DFT results

| Formula | Symmetry | Case | Method | Electron affinity [eV] |
|---|---|---|---|---|
| PbSnSeTe (100) | #129 | film thickness 4.4 Å | PBE | 3.5 |
| Nb₂CO₂Se (100) | #4 | film thickness 10.9 Å | HSE06@PBE | 5.2 |